FePdP [P4/nmm], Sb substituting for P, 1 in 8 by rev-vdW-DF2 → electronic density of states near the Fermi level (within about 0.4 eV) 0.891 states/eV per atom, spin polarization ratio near the Fermi energy -39.22 %, net spin magnetisation per cell 4.996 μB, maximum local spin moment 0.682 μB
Sr3Pt4Ga7 [P-1], neutral Pt vacancy (5-fold site), 28-atom cell by r2SCAN → electronic density of states near the Fermi level (within about 0.4 eV) 0.407 states/eV per atom
TiSnTaSe6 [P3m1], Al substituting for Sn, 1 in 4 by r2SCAN → electronic density of states near the Fermi level (within about 0.4 eV) 0.361 states/eV per atom
CaV4O10 [Pm] by PBEsol → electronic density of states near the Fermi level (within about 0.4 eV) 0.256 states/eV per atom, spin polarization ratio near the Fermi energy 30.26 %, maximum local spin moment 0.407 μB
Au₃In₄Sn₂ [I-4m2], neutral C interstitial (Cᵢ), 45-atom supercell by r2SCAN+SOC → electronic density of states near the Fermi level (within about 0.4 eV) 0.333 states/eV per atom
Hf₅N₂ [P-1] by r2SCAN+D3(BJ)-ATM+SOC → electronic density of states near the Fermi level (within about 0.4 eV) 0.525 states/eV per atom
YZrIr [P31m], neutral N interstitial, 27-atom cell by LDA → electronic density of states near the Fermi level (within about 0.4 eV) 0.890 states/eV per atom
PtNiAl2 [I-4m2], neutral Ni vacancy, 36-atom cell by OFR2 → electronic density of states near the Fermi level (within about 0.4 eV) 0.274 states/eV per atom